Computed values

## β-Si<sub>3</sub>N<sub>4</sub>(0001) surface terminated with 6.0 NH<sub>2</sub> and 6.0 NH per nm², band of the rock of NH2 bonded to Si (5 modes per cell) at the reacting site before the step Mo(CO)6 → Mo(CO)5* + CO, lateral cell size 1.5 nm²
r2SCAN+rVV10 results
remark: not checked against measurements
infrared band strength per cell for out-of-plane polarisation: 11 km/mol

## Q³ α-cristobalite SiO<sub>2</sub>(101) surface (4.9 SiOH nm⁻²), band of the Si-O stretch of OH bonded to Si (mixed with the motion of the slab's own bonds; the higher in wavenumber of 2 such; one mode per cell) at the reacting site after the step O-H* + SiH3(NiPr2) → O-SiH3* + HNiPr2, lateral cell size 1.6 nm²
PBEsol results
remark: not checked against measurements; another conformer than in r2SCAN+rVV10; the product may have lower forms
infrared band strength per cell for out-of-plane polarisation: 5.4 km/mol

## amorphous InGaZnO4 with 6.9 OH per nm², band of the Al-O stretch of OH bonded to Al, Ga and In (mixed with the Ga-O stretch of O bonded to Al, Ga and In; 2 modes per cell) at the reacting site after the step O-H* + O-AlMe2* → (O)2AlMe* + CH4 (earlier: AlMe3 monomer binds at O-H and loses Me as CH4), 1.2 nm² cell
rev-vdW-DF2 results
remark: not checked against measurements; one small patch, and a learned potential made the glass; the product may have lower forms
infrared band strength per cell for out-of-plane polarisation: 5.8 km/mol

## pristine Pt(111), band of the Ru-O stretch of O bonded to Ru (one mode per cell) at the reacting site after the step RuO4 → RuO3* + O*, lateral cell size 1.1 nm²
rev-vdW-DF2 results
remark: not checked against measurements; the product may have lower forms
infrared band strength per cell for out-of-plane polarisation: 62 km/mol

## pristine Mo(110), band of the up-and-down vibration of H bonded to three Mo (mixed with the in-plane vibration of H bonded to three Mo; one mode per cell) at the reacting site after the step NH2* → NH* + H* (earlier: NH2 is adsorbed alone), lateral cell size 1.1 nm²
rev-vdW-DF2 results
remark: not checked against measurements; the product may have lower forms
infrared band strength per cell for out-of-plane polarisation: 0.8 km/mol

## Ir(111) covered by a quarter monolayer of fcc-hollow O in a (2×2) structure, band of the skeletal bend at CH bonded to two C and Ru (mixed with the bend of CH bonded to two C and Ru; skeletal bend at Ru bonded to 10 C; the higher in wavenumber of 2 such; one mode per cell) at the reacting site after the step RuCp2 → C10H9Ru* + H* (RuCp2 dissociates at a C-H bond of a ring), lateral cell size 1.0 nm²
rev-vdW-DF2 results
remark: not checked against measurements; the product may have lower forms
infrared band strength per cell for out-of-plane polarisation: 0.3 km/mol

## clean Ge(001)-2×1, band of the wag of PH2 bonded to Ge (one mode per cell) at the reacting site after the step PH3(g) → PH2* + H* (at the two atoms of one dimer (bare Ge and bare Ge)), 2.6 nm² cell
PBEsol results
remark: not checked against measurements; the product may have lower forms; rough, from few k-points
I<sub>IR</sub> per cell (in-plane, x + y): 140 km/mol

## (2×1)-reconstructed Si<sub>0.25</sub>Ge<sub>0.75</sub>(001) surface terminated with hydrogen except at the reaction site, band of the antisymmetric B-H stretch of BH2 bonded to two Si (one mode per cell) at the reacting site after the step B2H6(g) → BH3* + BH3(g) (at the two atoms of one dimer (bare Si and bare Si)), lateral cell size 2.5 nm²
PBEsol results
remark: not checked against measurements; the product may have lower forms; rough, from few k-points
I<sub>IR</sub> per cell (in-plane, x + y): 32 km/mol

## pristine Rh(111), band of the umbrella of CH3 bonded to Al (one mode per cell) at the reacting site before the step Cl* + AlMe2* → AlMe2Cl (earlier: AlMe2Cl monomer dissociates at its bond to Cl), lateral cell size 1.0 nm²
rev-vdW-DF2 results
remark: not checked against measurements
infrared band strength per cell for out-of-plane polarisation: 3.1 km/mol

## bare GaN(10-10), band of the antisymmetric Ga-N stretch of N bonded to three Ga and Hf (mixed with the skeletal bend at Ga bonded to four N; the 3rd highest in wavenumber of 3 such; 3 modes per cell) at the reacting site after the step Hf(NMe2)4 → Hf(NMe2)3* + NMe2*, 1.0 nm² cell
rev-vdW-DF2 results
remark: not checked against measurements; the product may have lower forms
infrared band strength per cell for out-of-plane polarisation: 3.9 km/mol

## clean, 2×1-reconstructed (001) face of silicon, band of the antisymmetric Ge-Si stretch of Si bonded to two Cl and two Ge (mixed with the skeletal bend at Si bonded to two Cl and two Ge; one mode per cell) at the reacting site after the step SiCl2(g) → SiCl2* (at neighbouring atoms of two dimers in one row (bare Ge and bare Ge)), lateral cell size 2.4 nm²
r2SCAN+rVV10 results
remark: not checked against measurements; the product may have lower forms
infrared band strength per cell for out-of-plane polarisation: 0.3 km/mol

## pristine Al(111), band of the Al-Cl stretch of Cl bonded to Al and Mo (the higher in wavenumber of 2 such; 2 modes per cell) at the reacting site after the step MoCl4* → MoCl3* + Cl* (earlier: MoCl5 dissociates at its bond to Cl), lateral cell size 1.1 nm²
PBEsol results
remark: not checked against measurements; the product may have lower forms
infrared band strength per cell for out-of-plane polarisation: 19 km/mol

## pristine Ru(0001), band of the torsion of CH3 bonded to three Ru (mixed with the rock of CH3 bonded to three Ru; one mode per cell) at the reacting site after the step InMe3 → InMe2* + Me*, lateral cell size 1.0 nm²
r2SCAN+rVV10 results
remark: not checked against measurements; the product may have lower forms
infrared band strength per cell for out-of-plane polarisation: 0.0 km/mol

## bare InAs(110), band of the symmetric Si-C stretch of CH3 bonded to Si (one mode per cell) at the reacting site after the step SiMe3(NMe2) → SiMe3* + NMe2*, lateral cell size 1.6 nm²
PBEsol results
remark: not checked against measurements; the product may have lower forms
infrared band strength per cell for out-of-plane polarisation: 3.4 km/mol

## hydroxylated monoclinic ZrO<sub>2</sub>(001) (bridging OH density 7.5 nm⁻²), band of the bend of OH bonded to two Zr (the 3rd highest in wavenumber of 4 such; 3 modes per cell) at the reacting site before the step O-H* + SiMe3(NMe2) → O-SiMe3* + HNMe2, lateral cell size 1.1 nm²
rev-vdW-DF2 results
remark: not checked against measurements; less sure, as it couples to atoms that were held
infrared band strength per cell for out-of-plane polarisation: 62 km/mol

## hydroxylated monoclinic HfO2(-111), with 2.3 terminal OH and 2.3 bridging OH per nm², band of the symmetric Si-Cl stretch of Cl bonded to Si (mixed with the Hf-O stretch of O bonded to Hf and Si; Si-Si stretch of Si bonded to three Cl and Si; the higher in wavenumber of 2 such; one mode per cell) at the reacting site after the step O-H* + Si2Cl6 → O-Si(SiCl3)Cl2* + HCl (SiCl3 = trichlorosilyl), 1.3 nm² cell
r2SCAN+rVV10 results
remark: not checked against measurements; the product may have lower forms
infrared band strength per cell for out-of-plane polarisation: 96 km/mol